compound	method	remark	result
the reaction Ta((CH3)3CN)(N(CH3)2)* → Ta((CH3)3CN)* + N(CH3)2* on Al-terminated Al3Ta(110)	rev-vdW-DF2	an earlier saddle may be higher	Ta-C distance in the transition state (breaking bond) 3.24 Å; magnitude of the transition state's imaginary frequency (rigid slab) 139 cm-1; net Bader charge on the adsorbate in the transition state -1.53 e; zero-point correction to the forward barrier -0.07 eV
the reaction Ta(Cp)* → Ta* + (Cp)* on Si-terminated TaSi2(10-12)	rev-vdW-DF2	the saddle has no imaginary mode on a rigid slab; DFT didn't follow the whole path	Ta-C distance in the transition state (breaking bond) 2.45 Å; net Bader charge on the adsorbate in the transition state 0.41 e; zero-point correction to the forward barrier -0.06 eV